First-principles data

Q: What does r²SCAN give for LiAgSb2O4 in Pm?
A: The mean electron mass is 1.13 m_e.

Q: What does r²SCAN give for tetragonal Rb2AsOF5 in No. 107?
A: The mean electron mass is 0.79 m_e.

Q: What does r²SCAN give for hexagonal CdSnS2 in No. 186?
A: The mean electron mass is 0.35 m_e.

Q: What does r2SCAN+D3(BJ) give for trigonal InGaSTe in No. 164 (remark: doubtful: the gap is so narrow that the bands may be inverted)?
A: The mean electron mass is 0.13 m_e.

Task: estimate the r2SCAN+D3(BJ) result for WMoS3Se in C2/m.
Answer: mean electron mass 0.57 m_e

Task: estimate the r²SCAN result for tetragonal Tl2MnCl2Br4 in No. 139.
Answer: mean electron mass 0.55 m_e

Task: estimate the GGA-PBEsol result for triclinic KInAs in No. 2 (remark: doubtful: it relaxed to a cell whose proportions differ from the given one's by over 8%).
Answer: mean electron mass 0.16 m_e

Q: What does LDA give for monoclinic Sr4SnPbS6 in No. 5 (remark: doubtful)?
A: The mean electron mass is 0.45 m_e.

Q: What does TASK give for monoclinic SrYAgSe3 in No. 11?
A: The mean electron mass is 0.45 m_e.

Q: What does GGA-PBEsol give for orthorhombic K2Li4SbAs in No. 25?
A: The mean electron mass is 0.23 m_e.

Q: What does GGA-PBEsol give for triclinic Cu4Zn2Si2TeSe7 in No. 1 (remark: doubtful: the gap is so narrow that the bands may be inverted)?
A: The mean electron mass is 0.07 m_e.

Task: estimate the r²SCAN result for triclinic Ba4C2N4Br2ICl in No. 1.
Answer: mean electron mass 0.50 m_e

Q: What does GGA-PBEsol give for orthorhombic CsAsS3 in No. 71?
A: The mean electron mass is 0.95 m_e.

Task: estimate the HSE result for monoclinic PbSn5Te6 in No. 12 (remark: doubtful).
Answer: mean electron mass 0.12 m_e

Q: What does BLYP give for orthorhombic NaAg3ZrSe2S2 in No. 35?
A: The mean electron mass is 0.30 m_e.

Task: estimate the LDA result for monoclinic Ba2SO5 in No. 5.
Answer: mean electron mass 1.21 m_e

Task: estimate the r²SCAN result for monoclinic Mg3SnSTe3 in No. 8.
Answer: mean electron mass 0.29 m_e

Task: estimate the GGA-PBEsol result for tetragonal Li2CdSiTe4 in No. 121 (remark: doubtful).
Answer: mean electron mass 0.23 m_e

Q: What does GGA-PBEsol give for tetragonal GaAl4N5 in No. 82 (remark: doubtful)?
A: The mean electron mass is 0.37 m_e.

Task: estimate the OFR2 result for La2PbSnO6 in R3.
Answer: mean electron mass 1.57 m_e

Task: estimate the r²SCAN result for monoclinic W2S2SeTe in No. 8 (remark: doubtful).
Answer: mean electron mass 0.49 m_e

Q: What does rVV10 give for orthorhombic InGaSe3 in No. 36?
A: The mean electron mass is 0.08 m_e.

Task: estimate the N12 result for CdAlSbS in R3m.
Answer: mean electron mass 0.12 m_e

Task: estimate the r²SCAN result for monoclinic Ag2Al2SO3 in No. 5.
Answer: mean electron mass 0.30 m_e